Calculations on a Ga atom (bonded to 4 O; 3.59 Å from the defect) at interstitial H (charge -1; as H on metal; nearest metals Zn at 1.7 Å, In at 1.9 Å, Zn at 2.9 Å, In at 2.9 Å and In at 3.4 Å) in low-density non-crystalline InGaZnO4 (mass density 5.53 g/cm³) with r²SCAN (remark: such values missed their lab check; a learned potential made the glass; usually not the lowest form at this charge; the sign means little, as η is near 1) yield a ⁷¹Ga C_Q of 13.3 MHz and an asymmetry parameter of the nuclear quadrupole interaction of 0.97.
Calculations on a Ga atom (with a share of the trapped electrons; neighbours O at 1.85, 1.92 and 1.97 Å; nearest metal Zn at 2.44 Å; 1.44 Å from the defect) at an O vacancy holding one H (charge -1; as H on metal; the missing O was bonded to 3 Ga; nearest metals Ga at 1.4 Å, Zn at 2.0 Å, Ga at 2.3 Å, Zn at 3.0 Å and Ga at 3.2 Å) in amorphous In-Ga-Zn-O (In:Ga:Zn = 1:2:1) with r²SCAN (remark: such values missed their lab check; a learned potential made the glass; metals trap two of the electrons, and in HSE06 such forms are almost never as stable as charge +1) yield a ⁷¹Ga C_Q of -29.8 MHz and an asymmetry parameter of the nuclear quadrupole interaction of 0.31.
Calculations on a Ga atom (bonded to 5 O at 1.86 to 2.08 Å) in amorphous In-Ga-Zn-O (In:Ga:Zn = 1:3:2) (pristine structure from quench run 5) with HSE06 on r²SCAN geometries (remark: such values missed their lab check; a learned potential made the glass) yield a ⁷¹Ga C_Q of 12.3 MHz.
With LAK on r²SCAN geometries, we obtain for a Ga atom (bonded to 4 O; 3.98 Å from the defect) at an O vacancy holding one H (charge -1; as H on metal; the missing O was bonded to 2 Ga and 1 Zn; nearest metals Ga at 1.6 Å, Ga at 1.7 Å, Zn at 2.1 Å, Zn at 2.6 Å and Zn at 3.5 Å) in Ga-Zn-O in the amorphous phase (Ga:Zn at. ratio 1:2) (remark: such values missed their lab check; a learned potential made the glass; metals trap two of the electrons, and in HSE06 such forms are almost never as stable as charge +1) a ⁷¹Ga C_Q of -20.1 MHz.
With r²SCAN, we obtain for a Ga atom (bonded to 4 O at 1.83 to 1.92 Å) in Ga-Zn-O in the amorphous phase (Ga:Zn at. ratio 5:1) (pristine structure from quench run 1) (remark: such values missed their lab check; a learned potential made the glass) a ⁷¹Ga C_Q of 19.1 MHz and an asymmetry parameter of the nuclear quadrupole interaction of 0.38.
Calculations on a Ga atom (bonded to 5 O; 3.72 Å from the defect) at interstitial H (charge -1; as a hydroxyl; nearest metals Ga at 2.4 Å, Ga at 2.6 Å, Ga at 2.7 Å, Ga at 2.8 Å and Ga at 2.9 Å) in Ga2O3 with an amorphous structure with LAK on r²SCAN geometries (remark: such values missed their lab check; a learned potential made the glass; metals trap two of the electrons, and in HSE06 such forms are almost never as stable as charge +1; includes a lasting rearrangement of the glass) yield a ⁷¹Ga C_Q of 8.9 MHz.
Calculations on a Ga atom (bonded to 4 O; 3.25 Å from the defect) (the higher in coupling of 2 such) at interstitial H (charge -1; as a hydroxyl; nearest metals Zn at 2.2 Å, In at 2.5 Å, In at 2.7 Å, Ga at 3.3 Å and Ga at 3.3 Å) in amorphous In-Ga-Zn-O (In:Ga:Zn = 3:1:2) with LAK on r²SCAN geometries (remark: such values missed their lab check; a learned potential made the glass; the structure isn't a minimum in HSE06; it may ionize in a larger cell; metals trap two of the electrons, and in HSE06 such forms are almost never as stable as charge +1; includes a lasting rearrangement of the glass; the sign means little, as η is near 1) yield a ⁷¹Ga C_Q of -15.8 MHz.
Calculations on a Ga atom (bonded to 4 O; 3.99 Å from the defect) at interstitial H (charge -1; as a hydroxyl; nearest metals Zn at 2.4 Å, Zn at 2.5 Å, In at 2.6 Å, In at 2.6 Å and In at 2.7 Å) in amorphous In-Ga-Zn-O (In:Ga:Zn = 2:1:3) with LAK on r²SCAN geometries (remark: such values missed their lab check; a learned potential made the glass; metals trap two of the electrons, and in HSE06 such forms are almost never as stable as charge +1; includes a lasting rearrangement of the glass) yield a ⁷¹Ga C_Q of -13.9 MHz.